Computed values

Crystal  Space group  Case  Theory  Remark  Result
rhodium metal (Rh)  No. 225  unsupported 3.08-nm-thick nanosheet with (111) faces, made, thickness: 14 atomic layers, top-side adsorbate: ordered H at 8 atoms/nm², temperature: 300 K, transport direction: [10-1], partitioning: atomic-sphere projection  DFT (r2SCAN)  magnetic here, unlike the bulk, perhaps spuriously; functionals differ widely on its moments  fraction of the ballistic conductance carried by the adsorbed H atoms 0.0 %; relative contribution of atomic layer 1 from the top to the ballistic conductance 7.6 %; relative contribution of atomic layer 2 from the top to the ballistic conductance 7.9 %; relative contribution of atomic layer 3 from the top to the ballistic conductance 6.6 %; relative contribution of atomic layer 4 from the top to the ballistic conductance 6.7 %; relative contribution of atomic layer 5 from the top to the ballistic conductance 7.1 %
triniobium aluminide (Nb3Al)  No. 223  unsupported nanowire of diameter 0.92 nm with its axis along [110], made, 28 atoms per unit cell, composition Al7Nb21, T = 300 K, transport along the wire axis, projected onto atomic spheres  DFT (r2SCAN)  magnetic here, unlike the bulk, perhaps spuriously; functionals differ widely on its moments  ballistic conductance fraction at undercoordinated sites 89.0 %
Cu3Al  No. 59  unsupported 1.34-nm-thick nanosheet with (001) faces, made, with the a axis shorter than b, 12 atomic layers, both faces Al/Cu-terminated and cut 0.77 Å above the next Cu layer, 300 K, current along [100], by projection on atomic spheres  DFT (r2SCAN)  -  G_layer/G_total (ballistic, layer 1 from the top, Al/Cu) 6.5 %; proportion of the total ballistic conductance G_bal in atomic plane 2 from the top (a plane of copper) 10.1 %; proportion of the total ballistic conductance G_bal in atomic plane 3 from the top (a plane of copper) 9.5 %; G_layer/G_total (ballistic, layer 4 from the top, Al/Cu) 6.6 %; G_layer/G_total (ballistic, layer 5 from the top, Al/Cu) 6.9 %; proportion of the total ballistic conductance G_bal in atomic plane 6 from the top (a plane of copper) 10.3 %
Al3Zr  I4/mmm  free-standing 0.83 nm thick (101) film, D023 structure, 17 atomic layers, both faces Al-terminated and cut 0.49 Å above the next Al layer, 300 K, current along [010], by projection on atomic spheres  DFT (r2SCAN)  -  proportion of the total ballistic conductance G_bal in atomic plane 1 from the top (a plane of aluminum) 4.1 %; proportion of the total ballistic conductance G_bal in atomic plane 2 from the top (a plane of aluminum) 3.9 %; proportion of the total ballistic conductance G_bal in atomic plane 3 from the top (a plane of aluminum) 2.4 %; proportion of the total ballistic conductance G_bal in atomic plane 4 from the top (a plane of zirconium) 19.5 %; proportion of the total ballistic conductance G_bal in atomic plane 5 from the top (a plane of aluminum) 2.2 %; proportion of the total ballistic conductance G_bal in atomic plane 6 from the top (a plane of zirconium) 13.8 %
ditantalum nitride (Ta2N)  No. 164  unsupported 0.47-nm-thick nanosheet with (01-11) faces, made, 6 atomic planes, both surfaces ending in Ta 0.18 Å above the adjacent N plane as cut, current in the [2-1-10] direction at 300 K, from atomic-sphere projections  DFT (r2SCAN)  -  proportion of the total ballistic conductance G_bal in atomic plane 1 from the top (a plane of tantalum) 26.3 %; proportion of the total ballistic conductance G_bal in atomic plane 2 from the top (a plane of nitrogen) 2.7 %; proportion of the total ballistic conductance G_bal in atomic plane 3 from the top (a plane of tantalum) 21.0 %
elemental silver (Ag)  No. 225  unsupported 1.19-nm-thick nanosheet with (111) faces, made, thickness: 5 atomic layers, top-side adsorbate: ordered H at 6.9 atoms/nm², temperature: 300 K, transport direction: [10-1], partitioning: atomic-sphere projection  DFT (r2SCAN)  the adsorbed layer is unstable against desorbing as molecules  fraction of the ballistic conductance carried by the adsorbed H atoms 1.5 %; relative contribution of atomic layer 1 from the top to the ballistic conductance 17.5 %; relative contribution of atomic layer 2 from the top to the ballistic conductance 19.3 %; relative contribution of atomic layer 3 from the top to the ballistic conductance 20.8 %; relative contribution of atomic layer 4 from the top to the ballistic conductance 20.7 %; relative contribution of atomic layer 5 from the top to the ballistic conductance 20.2 %
Ni2Al3  No. 164  unsupported 2.84-nm-thick nanosheet with (10-10) faces, made, 25 atomic layers, Al-terminated on both sides, T = 300 K, transport along [1-210], projected onto atomic spheres  DFT (r2SCAN)  -  proportion of the total ballistic conductance G_bal in atomic plane 1 from the top (a plane of aluminum) 0.8 %; G_layer/G_total (ballistic, layer 2 from the top, Al/Ni) 4.5 %; G_layer/G_total (ballistic, layer 3 from the top, Al/Ni) 5.4 %; proportion of the total ballistic conductance G_bal in atomic plane 4 from the top (a plane of aluminum) 0.5 %; G_layer/G_total (ballistic, layer 5 from the top, Al/Ni) 6.0 %; G_layer/G_total (ballistic, layer 6 from the top, Al/Ni) 6.6 %
Al3Sc  Pm-3m  free-standing 1.3 nm thick (110) film, 9 atomic layers, both faces Al-terminated, with 4.2 O atoms/nm² adsorbed in an ordered layer on the top face, 300 K, current along [001], by projection on atomic spheres  DFT (r2SCAN)  -  G_layer/G_total (ballistic, layer 6 from the top, Al/Sc) 17.2 %; proportion of the total ballistic conductance G_bal in atomic plane 7 from the top (a plane of aluminum) 4.5 %; G_layer/G_total (ballistic, layer 8 from the top, Al/Sc) 20.1 %; proportion of the total ballistic conductance G_bal in atomic plane 9 from the top (a plane of aluminum) 7.1 %
copper dialuminide (CuAl2)  No. 140  unsupported 0.75-nm-thick nanosheet with (101) faces, made, 12 atomic layers thick, terminated on each side by Al 0.34 Å above the next Cu plane before relaxation, ordered top-side O adsorption at 4.3×10¹⁴ atoms/cm², [1-1-1] transport at 300 K, resolved by projection onto atom-centered spheres  DFT (r2SCAN)  -  proportion of the total ballistic conductance G_bal in atomic plane 12 from the top (a plane of aluminum) 5.6 %